Formula, System, Functional, Remark, "Log10 of the reaction probability per collision from the gas (300 °C, if the layer doesn't block it)"
the reaction IrCl(CO)3* → Ir(CO)3* + Cl* on Ir(111) precovered with 5.8 NH per nm², 1.03 nm² cell, harmonic transition-state theory on RPBE//rev-vdW-DF2, "the saddle has no imaginary mode on a rigid slab; may be too fast, as any rise to the separated fragments isn't counted", -0.7
HCHO* → CH2* + O* on ethylbenzene-precovered Mo(110) (1.7 molecules/nm²), "1.75 nm² cell, PhEt: ethylbenzene", harmonic transition-state theory on RPBE//rev-vdW-DF2, the search may have missed a lower arrangement of the layer; any barrier to entering the layer is left out, 0.0
reaction Rh(CH2CHCHCH2)(Cp)* → Rh(Cp)* + CH2CHCHCH2* on Rh(111) precovered with 1.9 (Cp) per nm², lateral cell area: 1.57 nm², harmonic transition-state theory on optB88-vdW//rev-vdW-DF2, "the same calculation in rev-vdW-DF2 missed its lab check on clean surfaces' barriers; the barrier may be too high, as the path starts above the reactants' lowest state; DFT didn't follow the whole path; may be too fast, as any rise to the separated fragments isn't counted", -3.1
the reaction HCHO* → HCO* + H* on Ru(0001) precovered with 2.9 tmm per nm², "1.02 nm² cell, tmm: trimethylenemethane", harmonic transition-state theory on rev-vdW-DF2, this method missed its lab check on clean surfaces' barriers; any barrier to entering the layer is left out, 0.0